Computed values

According to r²SCAN+rVV10//rev-vdW-DF2, Rh(100): cyclo[CH(O)CHCHCH2CHCH]* → cyclo[CH(O)CHCHCHCHCH]* + H* (remark: not checked against measurements) has a ΔE_rxn (species adsorbed separately) of -0.51 eV.

According to rev-vdW-DF2, the reaction WCl* → W* + Cl* on Si-terminated tetragonal WSi2(112) precovered with 12.1 Si per nm² (1.24 nm² cell) (remark: this method puts whole depositions too far uphill; the surface itself rearranges; the layer rearranges into a higher form than its reference, and a lower one may exist) has a ΔE_rxn (species adsorbed separately) of -0.21 eV.

At the optB88-vdW//rev-vdW-DF2 level, MoF4* → MoF3* + F* on Si-terminated Mo3Si(110) with 17.7 Si/nm² preadsorbed (1.35 nm² cell) (remark: this method puts whole depositions too far uphill; the surface itself rearranges; an adsorbed state may be short-lived; the search may have missed a lower arrangement of the layer) shows a ΔE_rxn (species adsorbed separately) of -1.27 eV.

At the rev-vdW-DF2 level, the reaction SiN(C(CH3)(NCH3))(CH3)* → Me-amd* + Si* on Ni/Si-terminated NiSi(010) (axes b < a < c) (Me-amd: N,N'-dimethylacetamidinate) (remark: not checked against measurements) shows a ΔE_rxn (species adsorbed separately) of -0.44 eV.

At the r²SCAN+rVV10//rev-vdW-DF2 level, the reaction CH4* → CH3* + H* on Si-terminated NiSi2(111) precovered with 5.2 CH3 per nm² (1.15 nm² cell) (remark: not checked against measurements) shows a ΔE_rxn (species adsorbed separately) of -0.29 eV.

At the RPBE//rev-vdW-DF2 level, the reaction Ir(CH2CHCHCH2)* → Ir* + CH2CHCHCH2* on Ir(100) (remark: this method puts whole depositions too far uphill) shows a ΔE_rxn (species adsorbed separately) of 0.10 eV.

According to rev-vdW-DF2, HCOOH* → HCO* + OH* on C2H5/Ru(0001) (C2H5 precoverage = 4.9 nm⁻²) (1.02 nm² cell) (remark: not checked against measurements; the layer has a lower arrangement that the search missed; the search may have missed a lower arrangement of the layer) has a ΔE_rxn (species adsorbed separately) of -0.31 eV.

At the optB88-vdW//rev-vdW-DF2 level, CHOH* → COH* + H* on the Al-terminated Ni2Al3(10-11) surface (remark: not checked against measurements) shows a ΔE_rxn (species adsorbed separately) of 0.07 eV.

According to RPBE//rev-vdW-DF2, the elementary step CH2CHCHCH2* → CH2CHCHCH* + H* on Si-terminated MoSi2(10-11) (hexagonal phase) (remark: not checked against measurements) has a ΔE_rxn (species adsorbed separately) of 0.16 eV.

At the PBE0-D3(BJ) on r²SCAN+rVV10 geometries level, the reaction Zn-O + HF → Zn-F + H-O of one molecule with one Zn-O bond in Zn2SiO4 in non-crystalline form (at one 2.01 Å bond picked for a low transition state, with the attacked Zn bonded to 4 O, and the leaving O to 1 Si and 3 Zn at angles of 106°, 112° and 113° to the bond) (remark: the same calculation in r2SCAN+rVV10 missed its lab check on reaction energies; a learned potential made the glass; other bonds change too; the search is unsure in glasses with a metal; the molecule falls apart with no barrier; includes a lasting rearrangement of the glass) shows a ΔE_rxn (vs. free molecule + empty glass, negative = favourable) of -1.06 eV.

At the rev-vdW-DF2 level, the reaction SiF(CH3)2* → SiFCH3* + CH3* on Pt(111) (remark: not checked against measurements) shows a ΔE_rxn (species adsorbed separately) of -0.55 eV.

According to r²SCAN+rVV10//rev-vdW-DF2, the reaction Al(Me-amd)(CH3)2* → Al(CH3)2* + Me-amd* on Al/Cu-terminated θ-CuAl2(101) (Me-amd: N,N'-dimethylacetamidinate) (remark: this method puts whole depositions too far uphill) has a ΔE_rxn (species adsorbed separately) of 0.26 eV.

At the RPBE//rev-vdW-DF2 level, AlH(CH3)2* → Al(CH3)2* + H* over Al-terminated Al3Ta(110) in the presence of 3.6 N(CH3)2 per nm² (1.4 nm² cell) (remark: this method puts whole depositions too far uphill; the layer rearranges into a higher form than its reference, and a lower one may exist) shows a ΔE_rxn (species adsorbed separately) of -0.36 eV.

At the rev-vdW-DF2 on r²SCAN+rVV10 geometries level, the reaction Si-O + CH3OH → Si-OCH3 + H-O of one molecule with one Si-O bond in Si27C18O45H54 model of porous organosilicate glass (SiCOH) with two methyls for every three silicon atoms (lowest found in a search over such bonds) (remark: the same calculation in r2SCAN+rVV10 missed its lab check on reaction energies; the glass is a bond-switching model) shows a ΔE_rxn (vs. free molecule + empty glass, negative = favourable) of -0.45 eV.

At the RPBE//r²SCAN+rVV10 level, the reaction Ge-O-H* + ZnEt2 → Ge-O-ZnEt* + C2H6 (next cycle's ligand exchange; following O-H* + GeCl4 → O-GeCl3* + HCl and then O-GeCl3* + H2O → O-GeCl2(OH)* + HCl and then O-GeCl2(OH)* + H2O → O-GeCl(OH)2* + HCl and then O-GeCl(OH)2* + H2O → O-Ge(OH)3* + HCl; the grafted Ge is bonded to one O of the surface) on α-cristobalite SiO2(101) with 4.9 single silanols per nm² (1.63 nm² cell) (remark: not checked against measurements; other bonds change too) shows a reaction energy after byproduct desorption, relative to the separated reactants of -0.94 eV, a ΔE_rxn from separated reactants to products still adsorbed on the surface of -0.71 eV and a desorption energy of the gas-phase product of -0.24 eV.

At the optB88-vdW//rev-vdW-DF2 level, the surface reaction HfI4* + SiI3* → HfI3* + SiI4* on an Si-terminated (210) slab of HfSi (axes b < c < a) (remark: this method puts whole depositions too far uphill; an adsorbate has partly split; a pose with a barely broken bond is lower) shows a ΔE_rxn (species adsorbed separately) of 0.57 eV.